Formula & Symmetry & Functional & Result & expt. \\
\hline
C16H17ClO2Sn & Cc & r²SCAN+rVV10 & conduction-band density-of-states effective mass 7.2 m_0; effective density of states for electrons at T = 300 K 4.8e+20 per cm³; energy offset of the second conduction band from the first 0.00 eV; m$_{h}$ 18 m_0; valence band DOS mass 11 m_0; valence band effective density of states N$_{v}$ at 300 K 9e+20 per cm³ & - \\
CuGaI3Br & P1 & r²SCAN+rVV10 & conduction-band density-of-states effective mass 0.93 m_0; effective density of states for electrons at T = 300 K 2.3e+19 per cm³; energy offset of the second conduction band from the first 1.50 eV; m$_{h}$ 2.2 m_0; valence band DOS mass 3.5 m_0; valence band effective density of states N$_{v}$ at 300 K 1.6e+20 per cm³ & - \\
V(C4O4)(OH)·3H2O & P-1 & r²SCAN+U+rVV10 & conduction-band density-of-states effective mass 15 m_0; effective density of states for electrons at T = 300 K 1.5e+21 per cm³; gap to the next-higher conduction band in the same spin channel 0.02 eV; ΔE from CBM to opposite-spin CBM 0.88 eV; m$_{h}$ 5.2 m_0; valence band DOS mass 5.6 m_0 & - \\
low-pressure magnesium boron nitride & - & DFT (r2SCAN) & conduction-band density-of-states effective mass 0.36 m_0; effective density of states for electrons at T = 300 K 5.4e+18 per cm³; energy offset of the second conduction band from the first 0.33 eV; m$_{h}$ 3.2 m_0; valence band DOS mass 6.7 m_0; valence band effective density of states N$_{v}$ at 300 K 4.4e+20 per cm³ & - \\
Zr$_{3}$GeO$_{8}$ & No. 121 & DFT (r2SCAN) & conduction-band density-of-states effective mass 2.8 m_0; effective density of states for electrons at T = 300 K 1.2e+20 per cm³; energy offset of the second conduction band from the first 0.00 eV; m$_{h}$ 2.6 m_0; valence band DOS mass 4.1 m_0; valence band effective density of states N$_{v}$ at 300 K 2.1e+20 per cm³ & - \\
ZrLi$_{2}$S$_{3}$ & No. 12 & DFT (r2SCAN) & conduction-band density-of-states effective mass 0.71 m_0; effective density of states for electrons at T = 300 K 1.5e+19 per cm³; energy offset of the second conduction band from the first 0.52 eV; m$_{h}$ 0.94 m_0; valence band DOS mass 2.8 m_0; valence band effective density of states N$_{v}$ at 300 K 1.2e+20 per cm³ & - \\
NpScCsS$_{5}$ & No. 63 & r²SCAN+rVV10 & conduction-band density-of-states effective mass 9.1 m_0; effective density of states for electrons at T = 300 K 6.9e+20 per cm³; gap to the next-higher conduction band in the same spin channel 0.00 eV; ΔE from CBM to opposite-spin CBM 0.83 eV; m$_{h}$ 0.65 m_0; valence band DOS mass 0.70 m_0 & - \\
CrMo$_{2}$Si$_{6}$ & No. 21 & DFT (r2SCAN) & conduction-band density-of-states effective mass 0.97 m_0; effective density of states for electrons at T = 300 K 2.4e+19 per cm³; energy offset of the second conduction band from the first 0.32 eV; m$_{h}$ 0.47 m_0; valence band DOS mass 0.45 m_0; valence band effective density of states N$_{v}$ at 300 K 7.5e+18 per cm³ & - \\
Ba2Y2Mn4O11 & Cmmm & r²SCAN+U & conduction-band density-of-states effective mass 4.3 m_0; effective density of states for electrons at T = 300 K 2.3e+20 per cm³; gap to the next-higher conduction band in the same spin channel 0.02 eV; m$_{h}$ 0.81 m_0; valence band DOS mass 4.2 m_0; valence band effective density of states N$_{v}$ at 300 K 2.2e+20 per cm³ & - \\
TcZnF$_{6}$ & No. 163 & DFT (r2SCAN) & conduction-band density-of-states effective mass 13 m_0; effective density of states for electrons at T = 300 K 1.1e+21 per cm³; gap to the next-higher conduction band in the same spin channel 0.00 eV; m$_{h}$ 37 m_0; valence band DOS mass 30 m_0; valence band effective density of states N$_{v}$ at 300 K 4.1e+21 per cm³ & - \\
calcium metatantalate & No. 162 & DFT (r2SCAN) & conduction-band density-of-states effective mass 3.8 m_0; effective density of states for electrons at T = 300 K 1.9e+20 per cm³; energy offset of the second conduction band from the first 0.12 eV; m$_{h}$ 3.5 m_0; valence band DOS mass 9.2 m_0; valence band effective density of states N$_{v}$ at 300 K 7e+20 per cm³ & - \\
K3CuS2 & R-3c & r²SCAN+rVV10 & conduction-band density-of-states effective mass 0.47 m_0; effective density of states for electrons at T = 300 K 8.1e+18 per cm³; energy offset of the second conduction band from the first 0.87 eV; m$_{h}$ 13 m_0; valence band DOS mass 20 m_0; valence band effective density of states N$_{v}$ at 300 K 2.2e+21 per cm³ & - \\
Mn3OF5 & P-1 & r²SCAN+U & conduction-band density-of-states effective mass 5.2 m_0; effective density of states for electrons at T = 300 K 3e+20 per cm³; gap to the next-higher conduction band in the same spin channel 0.50 eV; ΔE from CBM to opposite-spin CBM 2.44 eV; m$_{h}$ 3.2 m_0; valence band DOS mass 3.5 m_0 & - \\
strontium orthosilicate & No. 11 & DFT (r2SCAN) & conduction-band density-of-states effective mass 0.45 m_0; effective density of states for electrons at T = 300 K 7.6e+18 per cm³; energy offset of the second conduction band from the first 1.22 eV; m$_{h}$ 3.0 m_0; valence band DOS mass 3.6 m_0; valence band effective density of states N$_{v}$ at 300 K 1.7e+20 per cm³ & - \\
Pa$_{2}$CoBiO$_{8}$ & No. 82 & r²SCAN+U & conduction-band density-of-states effective mass 25 m_0; effective density of states for electrons at T = 300 K 3.2e+21 per cm³; gap to the next-higher conduction band in the same spin channel 0.25 eV; m$_{h}$ 1.2 m_0; valence band DOS mass 3.3 m_0; valence band effective density of states N$_{v}$ at 300 K 1.5e+20 per cm³ & - \\
TiAg$_{2}$CsCl$_{8}$ & No. 2 & r²SCAN+rVV10 & conduction-band density-of-states effective mass 7.1 m_0; effective density of states for electrons at T = 300 K 4.7e+20 per cm³; gap to the next-higher conduction band in the same spin channel 1.07 eV; m$_{h}$ 2.2 m_0; valence band DOS mass 4.6 m_0; valence band effective density of states N$_{v}$ at 300 K 2.4e+20 per cm³ & - \\
NdOHSe & No. 11 & DFT (r2SCAN) & conduction-band density-of-states effective mass 2.2 m_0; effective density of states for electrons at T = 300 K 8.2e+19 per cm³; energy offset of the second conduction band from the first 0.43 eV; m$_{h}$ 0.99 m_0; valence band DOS mass 1.7 m_0; valence band effective density of states N$_{v}$ at 300 K 5.6e+19 per cm³ & - \\
Ba2ZnTeO6 & R-3m & DFT (r2SCAN) & conduction-band density-of-states effective mass 0.40 m_0; effective density of states for electrons at T = 300 K 6.4e+18 per cm³; energy offset of the second conduction band from the first 1.72 eV; m$_{h}$ 2.3 m_0; valence band DOS mass 7.2 m_0; valence band effective density of states N$_{v}$ at 300 K 4.8e+20 per cm³ & - \\
CuFe2(P2O7)2 & P21/c & r²SCAN+U & conduction-band density-of-states effective mass 7.8 m_0; effective density of states for electrons at T = 300 K 5.5e+20 per cm³; gap to the next-higher conduction band in the same spin channel 0.00 eV; ΔE from CBM to opposite-spin CBM 0.49 eV; m$_{h}$ 6.2 m_0; valence band DOS mass 2.9 m_0 & - \\
ScNd$_{3}$O$_{6}$ & No. 148 & DFT (r2SCAN) & conduction-band density-of-states effective mass 1.2 m_0; effective density of states for electrons at T = 300 K 3.3e+19 per cm³; energy offset of the second conduction band from the first 0.01 eV; m$_{h}$ 4.5 m_0; valence band DOS mass 11 m_0; valence band effective density of states N$_{v}$ at 300 K 9.5e+20 per cm³ & - \\
C$_{12}$H$_{8}$Cl$_{3}$NO$_{2}$S & No. 2 & r²SCAN+rVV10 & conduction-band density-of-states effective mass 5.3 m_0; effective density of states for electrons at T = 300 K 3.1e+20 per cm³; energy offset of the second conduction band from the first 0.00 eV; m$_{h}$ 8.0 m_0; valence band DOS mass 9.3 m_0; valence band effective density of states N$_{v}$ at 300 K 7.1e+20 per cm³ & - \\
W$_{3}$Ce$_{2}$O$_{12}$ & No. 15 & r²SCAN+U & conduction-band density-of-states effective mass 1.6 m_0; effective density of states for electrons at T = 300 K 5.3e+19 per cm³; gap to the next-higher conduction band in the same spin channel 0.09 eV; ΔE from CBM to opposite-spin CBM 0.08 eV; valence band DOS mass 24 m_0; valence band effective density of states N$_{v}$ at 300 K 2.9e+21 per cm³ & - \\
In2SeS2 & P-3m1 & r²SCAN+rVV10 & conduction-band density-of-states effective mass 0.61 m_0; effective density of states for electrons at T = 300 K 1.2e+19 per cm³; energy offset of the second conduction band from the first 2.87 eV; m$_{h}$ 0.84 m_0; valence band DOS mass 4.6 m_0; valence band effective density of states N$_{v}$ at 300 K 2.5e+20 per cm³ & - \\
Ba$_{4}$GeP$_{4}$ & No. 218 & r²SCAN+rVV10 & conduction-band density-of-states effective mass 3.8 m_0; effective density of states for electrons at T = 300 K 1.8e+20 per cm³; energy offset of the second conduction band from the first 0.00 eV; m$_{h}$ 1.2 m_0; valence band DOS mass 6.6 m_0; valence band effective density of states N$_{v}$ at 300 K 4.3e+20 per cm³ & - \\
gamma-GeTe & Pnma & r²SCAN+rVV10 & conduction-band density-of-states effective mass 0.62 m_0; effective density of states for electrons at T = 300 K 1.2e+19 per cm³; energy offset of the second conduction band from the first 0.00 eV; m$_{h}$ 0.069 m_0; valence band DOS mass 0.18 m_0; valence band effective density of states N$_{v}$ at 300 K 2e+18 per cm³ & GeTe (R3m): hole mass = 0.3 m_e (2e+20 carriers per cm³, density-of-states) \\
C$_{2}$H$_{6}$BF$_{4}$N$_{5}$ & No. 2 & r²SCAN+rVV10 & conduction-band density-of-states effective mass 7.1 m_0; effective density of states for electrons at T = 300 K 4.7e+20 per cm³; energy offset of the second conduction band from the first 0.01 eV; m$_{h}$ 21 m_0; valence band DOS mass 16 m_0; valence band effective density of states N$_{v}$ at 300 K 1.7e+21 per cm³ & - \\
SrLi$_{2}$PH & No. 63 & DFT (r2SCAN) & conduction-band density-of-states effective mass 1.5 m_0; effective density of states for electrons at T = 300 K 4.5e+19 per cm³; energy offset of the second conduction band from the first 0.65 eV; m$_{h}$ 0.60 m_0; valence band DOS mass 0.83 m_0; valence band effective density of states N$_{v}$ at 300 K 1.9e+19 per cm³ & - \\
In4Sn3O12 & P-1 & DFT (r2SCAN) & conduction-band density-of-states effective mass 0.20 m_0; effective density of states for electrons at T = 300 K 2.2e+18 per cm³; energy offset of the second conduction band from the first 2.08 eV; m$_{h}$ 9.7 m_0; valence band DOS mass 11 m_0; valence band effective density of states N$_{v}$ at 300 K 8.9e+20 per cm³ & - \\
YBiSe3 & R3m & r²SCAN+rVV10 & conduction-band density-of-states effective mass 0.42 m_0; effective density of states for electrons at T = 300 K 6.9e+18 per cm³; energy offset of the second conduction band from the first 0.83 eV; m$_{h}$ 0.82 m_0; valence band DOS mass 1.3 m_0; valence band effective density of states N$_{v}$ at 300 K 3.9e+19 per cm³ & - \\
C$_{12}$H$_{10}$Cl$_{2}$N$_{2}$ & No. 2 & r²SCAN+rVV10 & conduction-band density-of-states effective mass 8.6 m_0; effective density of states for electrons at T = 300 K 6.3e+20 per cm³; energy offset of the second conduction band from the first 0.18 eV; m$_{h}$ 5.7 m_0; valence band DOS mass 7.8 m_0; valence band effective density of states N$_{v}$ at 300 K 5.5e+20 per cm³ & - \\
ErDyO$_{2}$S & No. 156 & DFT (r2SCAN) & conduction-band density-of-states effective mass 1.0 m_0; effective density of states for electrons at T = 300 K 2.7e+19 per cm³; energy offset of the second conduction band from the first 2.27 eV; m$_{h}$ 1.1 m_0; valence band DOS mass 2.8 m_0; valence band effective density of states N$_{v}$ at 300 K 1.2e+20 per cm³ & - \\
C$_{8}$H$_{8}$CuF$_{6}$N$_{4}$Sb & No. 2 & r²SCAN+rVV10 & conduction-band density-of-states effective mass 14 m_0; effective density of states for electrons at T = 300 K 1.4e+21 per cm³; energy offset of the second conduction band from the first 0.00 eV; m$_{h}$ 6.2 m_0; valence band DOS mass 11 m_0; valence band effective density of states N$_{v}$ at 300 K 9e+20 per cm³ & - \\